Crystal	System	Functional	Remark	Electric quadrupole coupling constant C_Q of the O-17 nucleus [MHz]	Quadrupolar asymmetry parameter η_Q
amorphous-phase InGaZnO4	O atom (bonded to 1 In and 2 Ga; 2.85 Å from the defect) at interstitial H (charge -1; as H on metal; nearest metals In at 1.8 Å, In at 2.0 Å, Ga at 3.0 Å, Ga at 3.0 Å and In at 3.1 Å)	r2SCAN	such values missed their lab check; a learned potential made the glass; usually not the lowest form at this charge; includes a lasting rearrangement of the glass	5.31	0.48